Ce-doped polar orthorhombic Hf0.5Zr0.5O2 (Pca2₁) with Ce on 12.5% of cation sites, (001) epitaxial film, 0% biaxial strain, alloy modeled by one Hf14Zr14Ce4O64 SQS / r2SCAN+rVV10 (remark: not checked against measurements) / calculated VBM–CBM gap (counting any defect levels): 2.30 eV
a parallel bilayer of WS2 in AbA BcB stacking, under a vertical pressure of 0.5 GPa, sites lettered from the bottom, anions in capitals / optB86b-vdW (remark: not checked against measurements) / calculated VBM–CBM gap: 1.41 eV
wurtzite GaN doped with 25% Er on the cation sites, 0 GPa, Ga36Er12N48 quasirandom supercell, single configuration / HSE06 (remark: this method missed its lab check; 4f levels left out) / calculated VBM–CBM gap (counting any defect levels): 3.08 eV
wurtzite GaN with 16.7% Mg and 16.7% Si on the cation sublattice, unstressed, one Ga32Mg8Si8N48 SQS, uniform polarity inversion across the flat-layer hexagonal state / HSE06 on r2SCAN+rVV10 geometries / calculated VBM–CBM gap (at the transition state): 2.80 eV
layered hexagonal (held flat) AlN with Sc on 25% of the cation sites, clamped to the wurtzite phase's (0001) plane at +3% biaxial strain, one quasi-random Al36Sc12N48 cell / PBEsol (remark: the same calculation in HSE06 missed its lab check) / calculated VBM–CBM gap (counting any defect levels): 1.67 eV
wurtzite AlN with Li on 4.17% of the cation sites and Ti on 8.33% of the cation sites, stress-free, one quasi-random Al42Ti4Li2N48 cell / HSE06 on r2SCAN+rVV10 geometries (remark: this method missed its lab check) / calculated VBM–CBM gap (counting any defect levels): 3.43 eV
(Al, F) co-doped rutile TiO2 with 1 Al replacing Ti and 1 F replacing O in 8 formula units, most stable of the configurations tested, unstressed, monoclinic Cm / HSE06 on r2SCAN+rVV10 geometries (remark: not checked against measurements) / calculated VBM–CBM gap: 3.65 eV
m-phase ZrO2 (P21/c) with a titanium content of 18.8% of all cations, 0 GPa, Zr26Ti6O64 quasirandom supercell, single configuration / HSE06 (remark: not checked against measurements) / calculated VBM–CBM gap (counting any defect levels): 4.77 eV
P21/c Hf0.5Zr0.5O2 with 6.25% of the cations replaced by Y, charge-balanced by O vacancies at 1.56% site concentration, ε_xx = ε_yy = +1% referred to the polar phase's (001) plane, this phase's own lowest-energy orientation, one SQS realization, Hf15Zr15Y2O63 / HSE06 on r2SCAN+rVV10 geometries (remark: not checked against measurements) / calculated VBM–CBM gap (counting any defect levels): 5.30 eV
anatase TiO2 with 3 Sc_Ti + 1 Sc_i per 12 f.u., stress-free P1 structure, lowest-energy arrangement identified / HSE06 on r2SCAN+rVV10 geometries (remark: not checked against measurements) / calculated VBM–CBM gap: 4.09 eV
monoclinic (P21/c) ZrO2 with Ga on 12.5% of the cation sites and Nb on 12.5% of the cation sites, stress-free, one quasi-random Zr24Ga4Nb4O64 cell / HSE06 (remark: not checked against measurements) / calculated VBM–CBM gap (counting any defect levels): 4.64 eV
polar orthorhombic (Pca21) ZrO2 with Sc on 12.5% of the cation sites and Nb on 12.5% of the cation sites, stress-free, one quasi-random Zr24Sc4Nb4O64 cell, uniform polarization reversal through the tetragonal structure / HSE06 on r2SCAN+rVV10 geometries / calculated VBM–CBM gap (at the transition state): 4.74 eV